Simulation summary

Q: What does r2SCAN give for an O atom (bonded to 3 In; to 3 In and 1 Zn without the defect; 3.89 Å from the defect) at interstitial H (charge -1; as a hydroxyl; nearest metals Zn at 2.4 Å, Zn at 2.5 Å, Ga at 2.5 Å, Ga at 2.5 Å and In at 2.8 Å) in amorphous form of InGaZnO$_4$ (remark: not checked against measurements; a learned potential made the glass; metals trap two of the electrons, and in HSE06 such forms are almost never as stable as charge +1; without the cell's charged background, about 0.2 eV higher per unit of positive charge; with the core hole its sign may differ)?
A: The O 1s binding energy shift without final-state effects, relative to the O average in the defect-free film is -0.55 eV and the initial-state O 1s core-level binding energy shift relative to the same atom in the defect-free structure is -0.23 eV.

Q: What does r2SCAN on HSE06 geometries give for the Ge$_{\mathrm{N}}$ defect in GaN (charge +2, spin 3/2, about C3v symmetry, nucleus: N with 4 Ga at 1.90 to 1.96 Å, 3.32 Å from the atom with the most spin, mean of 3 alike) (remark: in a test radical the isotropic part was over 25% off the all-electron value)?
A: The ¹⁴N isotropic hyperfine coupling constant is 3.79 MHz and the ¹⁴N anisotropic hyperfine constant b (A∥ = a + 2b) is 1.51 MHz.

Task: estimate the DD-r2SCAN result for B on Si's site next to a vacancy of O in α-quartz SiO2 (space group P3221) (net spin 0 μB at charge +1 and 1 μB at charge 0, in a metastable form at charge +1).
Answer: (+/0) charge transition level above the VBM 5.28 eV and (+/0) charge transition level below the CBM 5.30 eV

Task: estimate the r2SCAN result for Ti solute in CoSi$_2$ (space group Fm$\bar{3}$m) (Δμ$_i$ ≤ 0 and vacancy E$_f$ ≥ 0 as the only bounds on the rich limits, no limits from other compounds) (remark: this method missed its lab check; this route is in doubt).
Answer: activation energy for Co-vacancy-mediated diffusion at equilibrium under Co-rich conditions, referenced to the most stable site 6.59 eV and Q (V_Co mechanism, equilibrium, Si-rich, from the most stable site) 4.13 eV